Calculated properties

Nb2MoReSe8 in Pmm2, No. 25, neutral Re-on-Nb antisite defect (site 2 of 2), 24-atom supercell, referenced to the pure elements
functional: r²SCAN+SOC
remark: doubtful: it includes the strain energy of another functional's geometry
defect formation energy: 1.25 eV

ScRuCoP2 in I-4m2, No. 119
functional: DFT-PBEsol
remark: without LO-TO splitting
ω_max(Γ): 521 cm⁻¹

CaPtPdGa2 in I-4m2, No. 119, neutral Pd vacancy defect, 25-atom supercell, referenced to the pure elements
functional: PET-OMat-S (machine-learned potential)
defect formation energy: 1.10 eV

Au4Zn3In in Pmma, Pb substituting for In, 1 in 4
functional: OFR2
near-Fermi-level density of states (DOS, window half-width ≈ 0.4 eV): 0.265 states/eV per atom

Ga8Te3S5 in P1, P substituting for S (site 4 of 5), 1 in 10
functional: rVV10
ΔE_sub: 1.33 eV

CsCuSe in Cmcm, No. 63, (100) facet, 10.9 Å thick layer
functional: DFT-PBEsol
specific surface energy: 0.27 J/m²

BiI in P-1, No. 2, neutral Bi vacancy defect (site 4 of 4), Bi-rich environment, 32 atoms per supercell
functional: HSE06+D3(BJ)
remark: doubtful: it includes the strain energy of another functional's geometry
defect formation energy: 1.61 eV

NbSe2 in P63/mmc, No. 194, Ti-for-Nb substitution (site 2 of 2), doped with 25% titanium
functional: DFT (LDA)
near-Fermi-level density of states (DOS, window half-width ≈ 0.4 eV): 0.596 states/eV per atom

MoCo5 in P-62m, No. 189
functional: MACE-MPA-0 (machine-learned potential)
formation energy from the elements: 0.05 eV/atom

Mg2AuGa2 in C2/m, No. 12, Li-for-Au substitution, 1/6 substitution
functional: DFT-HSE06
near-Fermi-level density of states (DOS, window half-width ≈ 0.4 eV): 0.257 states/eV per atom

AlB2-type MgB2 in P6/mmm, No. 191, Ge-for-Mg substitution, 1/8 substitution
functional: DFT-HSE06
near-Fermi-level density of states (DOS, window half-width ≈ 0.4 eV): 0.174 states/eV per atom

ordered InP0.75Sb0.25 in Pmm2, No. 25, Fe-for-In substitution (next to 2 P and 2 Sb), 1/16 substitution
functional: DFT-r2SCAN
ΔE_sub: 1.30 eV

MgGaAlSe3Te in P1, No. 1, neutral Ga-on-Te antisite defect, 35-atom supercell, referenced to the pure elements
functional: optB88-vdW
remark: doubtful: it includes the strain energy of another functional's geometry
defect formation energy: 2.33 eV

BeZn3S2Se2 in Cmm2, No. 35, neutral Zn vacancy defect (site 2 of 2), supercell of 32 atoms
functional: vdW-DF2
remark: doubtful: the moment doesn't fit the electron count, so bands are partly filled on this k-mesh
calculated largest Eg near the Fermi energy: 1.613 eV
calculated E_LUMO − E_HOMO: 0.000 eV

ordered Ta0.5Nb0.5W in P4/mmm, No. 123, (110) facet, 11.3 Å thick layer
functional: DFT-HSE06
E_vac − EF: 4.86 eV

V3PtN in C2/m, (100) surface, 13.2 Å film
functional: DFT-r2SCAN
E_vac − EF: 4.91 eV